First-principles data

- interstitial F at the coincidence interface of tetragonal MoSi2(110) with Ti(0001), most stable site, one solute atom per 0.71 nm², matched at 4:9 surface cells, rotated by 0.1°, Ti strained by 2.8% and 2.5%: r2SCAN meta-GGA (remark: an idealized interface, with no sites tried inside the Ti) solute-to-nearest-Ti distance for the F solute 1.99 Å, on-site moment of the F solute by Hirshfeld population analysis 0.00 μ_B, Voronoi polyhedral volume of the F solute atom 12.0 Å3